Q: What does r2SCAN+rVV10 give for a loss peak (mostly the antisymmetric C-H stretch of CH3 bonded to Si) in the infrared difference spectrum (after less before, reacting groups only, field normal to the surface, 20 cm-1 line width) of the step O-SiMe3* + Al2Me6 → O-Al2Me5* + SiMe4 (earlier: SiMe3(NMe2) binds at O-H and loses NMe2 as HNMe2) on hydroxylated α-Al₂O₃(0001) surface with 15.3 bridging OH groups per nm² (A_cell = 1.4 nm²) (remark: not checked against measurements; the product may have lower forms)?
A: The IR intensity loss per cell (equivalent single line of the same peak height) is 28 km/mol.

Task: estimate the r2SCAN+rVV10 result for a loss peak (mostly the O-H stretch of weakly hydrogen-bonded OH bonded to Si) in the infrared difference spectrum (after less before, reacting groups only, field normal to the surface, 20 cm-1 line width) of the step O-SiMe3* + AlCl3 → O-AlCl2* + SiMe3Cl (earlier: SiMe3(NMe2) binds at O-H and loses NMe2 as HNMe2) on α-cristobalite SiO₂(101) slab bearing 4.9 single silanols (≡Si-OH) per square nanometer of surface (A_cell = 1.6 nm²) (remark: not checked against measurements; the product may have lower forms).
Answer: IR intensity loss per cell (equivalent single line of the same peak height) 42 km/mol